Computed values

r2SCAN ΔSCF on r2SCAN+rVV10 geometries gives a surface Ta atom (bonded to 5 N, and to 2 N of the adsorbate; 0.5 Å below the adsorbate-free surface's top heavy atom) beside intact adsorbed N2 on bare cubic TaN(100), distorted (coverage 0.65 per nm²) (remark: its lab check passed, but had no case like this; the thin slab distorts; the surface is metastable, as it has a lower form; the slab is probably too thin, so it may be 0.4 eV off) a core-level Ta 4f7/2 binding-energy shift (relative to the substrate's own line) of -0.03 eV, an initial-state part of the Ta 4f7/2 shift (relative to the substrate's own line) of -0.14 eV and a final-state (screening) part of the Ta 4f7/2 shift (relative to the substrate's own line) of 0.11 eV.

HSE06 ΔSCF on r2SCAN+rVV10 geometries gives a Ta atom (in Cl3Ta; bonded to 3 Cl, and to 3 O of the surface) of the adsorbed product of the step O-H* + O-TaCl4* → (O)2TaCl3* + HCl (earlier: TaCl5 binds at O-H and loses Cl as HCl) on amorphous Ta2O5 surface with OH at an areal density of 4.7 nm⁻² (coverage 0.79 per nm²) (remark: its lab check passed, but had no case like this; one small patch, and a learned potential made the glass; the surface is metastable, as it has a lower form; the product may have lower forms; less sure for a transition metal in a compound) a core-level Ta 4f7/2 binding-energy shift (relative to the substrate's own line) of -0.49 eV.